First-principles data

Cd₃SSe₅Zn₃ (P1) by MS2 → calculated width of the largest electronic gap close to EF 1.258 eV, calculated HOMO-LUMO gap 1.258 eV
Ga₂InTe₃, neutral Va_{Te} defect (site 2 of 6) in a sheet, 36-atom simulation cell by HSE03 → calculated width of the largest electronic gap close to EF 1.706 eV, calculated HOMO-LUMO gap 1.706 eV
Ag3NbSe2Te2 (Cmm2), Cd substituting for Ag (site 2 of 2), 1 in 12 by DFT-PBEsol → calculated width of the largest electronic gap close to EF 0.746 eV, calculated HOMO-LUMO gap 0.000 eV
In₃N₈Sc₅ (Pmmm) by DFT-HSE06 → calculated width of the largest electronic gap close to EF 1.847 eV, calculated HOMO-LUMO gap 1.847 eV
B-Ta2O5 (C2/c), Ir substituting for Ta, 12.5% Ir by HISS (remark: doubtful) → calculated width of the largest electronic gap close to EF 2.395 eV [observed: undoped Ta2O5 (phase not stated): band gap 3.85 eV (crystalline)]
CdHg₂O₆Se (P-1), N_{O} defect (site 1 of 6), site fraction 1/24 by DFT-r2SCAN → calculated width of the largest electronic gap close to EF 1.095 eV, calculated HOMO-LUMO gap 1.095 eV
TlCoB2O6 (R-3), Rh substituting for Co, 1 in 4 by DD-PBE0 → calculated width of the largest electronic gap close to EF 2.986 eV, calculated HOMO-LUMO gap 2.986 eV
thortveitite-type Mn₂O₇P₂, Fe_{Mn} defect, site fraction 1/8 by DSH (remark: not the ground state) → calculated width of the largest electronic gap close to EF 6.108 eV, calculated HOMO-LUMO gap 6.108 eV, total magnetization of the cell 39 Bohr magnetons, maximum site-projected spin moment 4.530 Bohr magnetons
CdNa₂O₄Ti (I-4) by DFT (LDA) → calculated width of the largest electronic gap close to EF 2.671 eV, calculated HOMO-LUMO gap 2.671 eV
Sr2Zr3O8 (C2/m) by DD-r2SCANH → calculated width of the largest electronic gap close to EF 6.915 eV, calculated HOMO-LUMO gap 6.915 eV
HfMoO4 (I41/amd) by r2SCAN0 → calculated width of the largest electronic gap close to EF 4.545 eV, calculated HOMO-LUMO gap 4.545 eV, maximum site-projected spin moment 1.482 Bohr magnetons
FeSSe (P2₁3) by AM05 → calculated width of the largest electronic gap close to EF 0.352 eV, calculated HOMO-LUMO gap 0.352 eV
AcBiCd₂O₆ (R3), Cl_{O} defect (site 1 of 2), site fraction 1/18 by DD-RSH-CAM → calculated width of the largest electronic gap close to EF 1.653 eV, calculated HOMO-LUMO gap 1.330 eV, total magnetization of the cell 1 Bohr magnetons, maximum site-projected spin moment 0.251 Bohr magnetons
Ge₄SeSn₂Te₅ (P3m1), Sb_{Sn} defect (3-fold site), site fraction 1/6 by DFT-HSE06 → calculated width of the largest electronic gap close to EF 0.215 eV, calculated HOMO-LUMO gap 0.000 eV
BaGa4O7 (C2/c), neutral O vacancy (site 4 of 4), 24-atom cell by N12-SX → calculated width of the largest electronic gap close to EF 3.736 eV, calculated HOMO-LUMO gap 3.736 eV
hexagonal MoSi₂, Mg_{Si} defect, site fraction 1/18 by DFT-HSE06 → calculated width of the largest electronic gap close to EF 0.223 eV
Na₄O₅U (I4/m) by DFT-HSE06 → calculated width of the largest electronic gap close to EF 4.120 eV, calculated HOMO-LUMO gap 4.120 eV
InGa2AlP4 (Pm), Zn substituting for In, 1 in 4 by DFT-PBEsol → calculated width of the largest electronic gap close to EF 1.172 eV, calculated HOMO-LUMO gap 0.000 eV
AuCl₂Cs₄H (P2/m), I_{Cl} defect (site 1 of 2), site fraction 1/8 by HISS → calculated width of the largest electronic gap close to EF 3.606 eV, calculated HOMO-LUMO gap 3.606 eV
Pb₄Se₅Sn₂Te (P3m1), Na_{Pb} defect (site 1 of 4), site fraction 1/12 by DFT-HSE06 → calculated width of the largest electronic gap close to EF 0.540 eV, calculated HOMO-LUMO gap 0.000 eV
Cl₄CrLi₂ (C2/c), K_{Li} defect (6-fold site), site fraction 1/8 by DFT-HSE06 (remark: not the ground state; doubtful) → calculated width of the largest electronic gap close to EF 3.352 eV
In3GaPAs3 (P1), neutral In vacancy (next to 2 As and 2 P), 32-atom cell by DFT-HSE06 → calculated width of the largest electronic gap close to EF 0.764 eV, calculated HOMO-LUMO gap 0.000 eV
γ-O₇Si₂Y₂, Ti_{Y} defect, site fraction 1/8 by DFT-HSE06 (remark: doubtful) → calculated width of the largest electronic gap close to EF 3.272 eV
BeAl2SiN4 (I-42m) by DD-r2SCANH → calculated width of the largest electronic gap close to EF 5.725 eV, calculated HOMO-LUMO gap 5.725 eV